DFT results

## (101̄0) hexagonal TbCo₃B₂ surface in P6/mmm, terminated by TbCo over B
r2SCAN results
E_vac − EF: 3.9 eV

## NpOs2 in Fd-3m, (111) surface, ending in half a plane of Os over Np
r2SCAN results
shift of the outer Os atoms toward the vacuum, relative to the slab midplane: -0.28 angstrom

## cubic HgRh₂Se₄ in Fd3̄m, Rh monovacancy (V_{Rh})
r2SCAN with HSE06 band edges results
zero-phonon line energy E_ZPL for capture of an electron by the defect with charge +1: 0.54 eV
relaxation energy for electron capture in charge state +1: 0.58 eV

## (100) weberite-type La₃NbO₇ surface in Pnma, terminated by a half layer of O over LaNb, a half layer of O, La₄O₆ and 4 O, from the bulk band edges
r2SCAN results
ionization potential (IP): 5.6 eV

## orthorhombic tin(II) telluride in Pnma, Sn antisite on the Te site (Sn_{Te})
r2SCAN+rVV10 with HSE06 band edges results
acceptor level (0/-) above Ev: 0.25 eV
acceptor level (0/-) below Ec: 0.22 eV
double acceptor level (-/2-) above Ev: 0.35 eV
double acceptor level (-/2-) below Ec: 0.12 eV

## (100) melilite-type Sr₂MnSi₂O₇ surface, terminated by O over Sr
r2SCAN+U results
shift of the outer O atoms toward the vacuum, relative to the slab midplane: -0.23 angstrom

## Gd₀.₃₃₃Y₂.₆₆₇GaO₆ in Cmc2₁, chemically disordered alloy
r2SCAN results
ΔEf: -3.4 eV per atom

## (101̄0) 4H-aluminum nitride surface in P6₃mc, terminated by AlN over Al₂N₂, from the bulk band edges
r2SCAN results
E_vac − E_CBM: 1.6 eV
lab value: AlN (wurtzite, P63mc): electron affinity 1.9 eV (298 K)